DFT results

Crystal  Space group  Case  Functional  Remark  Result
Co<sub>3</sub>Ni<sub>5</sub>  P4/mmm  -  DFT (LDA)  -  formation energy -0.01 eV per atom
sodium phosphide  Pm-3m  -  HISS  -  elastic constant C<sub>44</sub> 2.75 GPa; ν<sub>H</sub> 0.291; longitudinal wave velocity of the polycrystalline aggregate 4.893 km s⁻¹; S-wave velocity of the polycrystalline material 2.656 km s⁻¹; Debye temperature derived from elastic moduli 255.6 K
hafnium oxide  Pmn2<sub>1</sub>  +1.12% shear strain between [100] and [010]  TASK  doubtful  hole effective mass (harmonic mean over directions) 3.356 m_e
PuRu<sub>2</sub>Si<sub>2</sub>  Fmmm  +1.2% biaxial strain in the (001) plane  DFT (r2SCAN)  not the ground state  net spin moment 0.00 μ_B/atom